Computed values

At the r²SCAN+rVV10 level, SrTiO$_3$ (perovskite, 8 f.u. cell, 4 Ca in place of Sr, 4 Zr in place of Ti) (SG P1, 1 SQS cell, unstressed) (remark: not checked against measurements) shows an effective coordination number of Ca of 7.3, a largest displacement of Ca from its ideal site of 0.31 Å, a mean bond length of Ti of 1.953 Å, a shortest bond of Ti of 1.845 Å, an effective coordination number of Ti of 5.5 and a largest displacement of Ti from its ideal site of 0.13 Å.